amorphous SiO2 with 4.1 OH per nm², carrying the product of O-H* + MoOF4 → O-MoOF3* + HF, reaction MoOF3* + H2 → MoHF3(OH)*, 1.45 nm² cell
functional: r2SCAN+rVV10
remark: one patch of a glass that a learned potential made; the slab has a lower form
product-state length of the newly formed H–O bond: 0.96 Å
product-state length of the newly formed Mo–H bond: 1.65 Å